Calculated properties

| Compound | Case | Theory | Remark | Band position (harmonic approximation) [1/cm] |
|---|---|---|---|---|
| low-cristobalite SiO<sub>2</sub>(101) (single-silanol coverage: 4.9 nm⁻²) | band of the bend of OH bonded to Si (mixed with the Si-O stretch of OH bonded to Si; the higher in wavenumber of 2 such; one mode per cell) at the reacting site before the step O-HfCl3* + tBuOH → O-HfCl2(OtBu)* + HCl (earlier: HfCl4 binds at O-H and loses Cl as HCl), 1.6 nm² surface cell | rev-vdW-DF2 | such values missed their lab check in r2SCAN+rVV10 | 895 |